DFT results

| compound | space group | method | atomic volume [Å3/atom] |
|---|---|---|---|
| cubic FeRb3H6 | Fm-3m, No. 225 | r²SCAN | 15.8 |
| SiCl3 | R-3 | HSE06+D3 | 31.5 |
| rhombohedral Y8Se3 | R-3m, No. 166 | rev-vdW-DF2 | 28.2 |
| hexagonal Al3PtTi2 | P6_3/mmc, No. 194 | PBEsol | 15.4 |